Simulation summary

Q³ α-cristobalite SiO2(101) surface (4.9 SiOH nm⁻²), band of the symmetric Hf-O stretch of O bonded to C and Hf (mixed with the O-C stretch of CH3 bonded to O; one mode per cell) at the reacting site before the step O-Hf(OMe)3* + H2O → O-Hf(OH)(OMe)2* + MeOH (earlier: Hf(OMe)4 monomer binds at O-H and loses OMe as MeOH), 1.6 nm² cell
functional: r²SCAN+rVV10
remark: less sure, as it couples to atoms that were held
weight of the assigned motion in the band: 78 %

β-Si3N4(10-10) with surface densities of 4.5 nm⁻² for NH2 and 4.5 nm⁻² for NH, band of the wag of NH2 bonded to Hf and Si (mixed with the symmetric N-C stretch of CH3 bonded to N; one mode per cell) at the reacting site after the step N-H* + Hf(NMe2)4 → N-Hf(NMe2)3* + HNMe2, 1.3 nm² cell
functional: r²SCAN+rVV10
remark: the product may have lower forms
weight of the assigned motion in the band: 47 %

p(2×2)-O on Ru(0001) at a quarter monolayer in hcp hollows, band of the bend of CH bonded to two C and Pt (mixed with the C-C stretch of CH bonded to two C and Pt; the 3rd highest in wavenumber of 5 such; 3 modes per cell) at the reacting site after the step Pt(MeCp)Me3 → C9H15Pt* + H* (Pt(MeCp)Me3 dissociates at a C-H bond of the ring's methyl), 1.0 nm² cell
functional: r²SCAN+rVV10
remark: the product may have lower forms
weight of the assigned motion in the band: 53 %

hydroxylated α-Al2O3(1-102), with 4.1 terminal OH and 4.1 bridging OH per nm², band of the rock of CH3 bonded to Si (mixed with the antisymmetric Si-C stretch of CH3 bonded to Si; the 3rd highest in wavenumber of 3 such; 2 modes per cell) at the reacting site after the step O-H* + SiMe3(NMe2) → O-SiMe3* + HNMe2, 1.2 nm² cell
functional: r²SCAN+rVV10
remark: the product may have lower forms
weight of the assigned motion in the band: 75 %

amorphous InGaZnO4 surface with 6.9 OH groups per nm², band of the bend of OH bonded to Al and In (the lower in wavenumber of 2 such; one mode per cell) at the reacting site after the step O-H* + O-AlCl2* → (O)2AlCl* + HCl (earlier: AlCl3 monomer binds at O-H and loses Cl as HCl), 1.2 nm² cell
functional: r²SCAN+rVV10
remark: one small patch, and a learned potential made the glass; other bonds also changed, which the equation doesn't show; the product may have lower forms; less sure, as it couples to atoms that were held
weight of the assigned motion in the band: 50 %

clean Mo(110) surface, band of the bend of CH bonded to two C and two Mo (mixed with the bend of CH bonded to two C and Mo; the 2nd highest in wavenumber of 5 such; 2 modes per cell) at the reacting site after the step C5H5* → C5H4* + H* (earlier: Cp is adsorbed alone), 1.1 nm² cell
functional: r²SCAN+rVV10
remark: the product may have lower forms
weight of the assigned motion in the band: 43 %

Si(100)-(2×1) surface made up of H–Si–Si–NH2 dimers with all NH2 groups on one side of the row, band of the rock of CH3 bonded to N (mixed with the rock of CH3 bonded to C; rock of CH2 bonded to C and N; the higher in wavenumber of 2 such; 3 modes per cell) at the reacting site after the step N-H* + Hf(NEtMe)4 → N-Hf(NEtMe)3* + HNEtMe, 1.2 nm² cell
functional: r²SCAN+rVV10
remark: the product may have lower forms
weight of the assigned motion in the band: 32 %

O/Ir(111) at θ = 1/4 ML, fcc hollow sites, (2×2), band of the bend of CH bonded to two C and Ru (mixed with the bend of CH bonded to two C and Ir; the 3rd highest in wavenumber of 6 such; 3 modes per cell) at the reacting site after the step RuCp2 → Ru(C5H5)* + C5H5*, 1.0 nm² cell
functional: r²SCAN+rVV10
remark: the product may have lower forms
weight of the assigned motion in the band: 53 %

clean Rh(111) surface, band of the rock of CH3 bonded to C (mixed with the twist of CH2 bonded to C and Zn; twist of CH2 bonded to C and Rh; the highest in wavenumber of 4 such; 2 modes per cell) at the reacting site after the step ZnEt2 → ZnEt* + Et*, 1.0 nm² cell
functional: r²SCAN+rVV10
remark: the product may have lower forms
weight of the assigned motion in the band: 47 %

ZnS(110) (B3 structure) with a partially dissociated H2S layer (1:1 with surface Zn, one-third present as SH + H), band of the wag of SH2 bonded to Zn (mixed with the rock of SH2 bonded to Zn; the lower in wavenumber of 2 such; one mode per cell) at the reacting site after the step S-H* + HfCl4 → S-HfCl3* + HCl, 1.2 nm² cell
functional: r²SCAN+rVV10
remark: the product may have lower forms
weight of the assigned motion in the band: 77 %

hydroxyl-covered monoclinic ZrO2(001) with 7.5 bridged OH groups per nm², band of the bend of OH bonded to two Zr (mixed with the rock of CH3 bonded to Si; the lower in wavenumber of 2 such; 3 modes per cell) at the reacting site after the step O-H* + SiMe3(NMe2) → O-SiMe3* + HNMe2, 1.1 nm² cell
functional: r²SCAN+rVV10
remark: the product may have lower forms; less sure, as it couples to atoms that were held
weight of the assigned motion in the band: 74 %

hydroxylated monoclinic HfO2(-111), with 2.3 terminal OH and 2.3 bridging OH per nm², band of the Ru-C stretch of CH bonded to two C and Ru (mixed with the antisymmetric Hf-O stretch of O bonded to three Hf and Ru; symmetric Hf-O stretch of O bonded to two Hf and Ru; one mode per cell) at the reacting site after the step O-H* + RuCp2 → O-Ru(C5H5)* + CpH, 1.3 nm² cell
functional: r²SCAN+rVV10
remark: the product may have lower forms; less sure, as it couples to atoms that were held
weight of the assigned motion in the band: 29 %

AlN(10-10) with 1 ML NH2 atop surface Al and 1 ML H atop surface N (one per site), band of the torsion of NH2 bonded to Al (mixed with the wag of NH2 bonded to Al; rock of NH2 bonded to Al; one mode per cell) at the reacting site before the step N-H* + MoO2Cl2 → N-MoO2Cl* + HCl, 0.9 nm² cell
functional: r²SCAN+rVV10
remark: less sure, as it couples to atoms that were held
weight of the assigned motion in the band: 36 %

bixbyite In2O3(111), clean surface, band of the antisymmetric In-O stretch of O bonded to Hf and three In (mixed with the In-O stretch of O bonded to Hf and two In; one mode per cell) at the reacting site after the step HfCl4 → HfCl3* + Cl*, 1.8 nm² cell
functional: r²SCAN+rVV10
remark: the product may have lower forms; less sure, as it couples to atoms that were held
weight of the assigned motion in the band: 78 %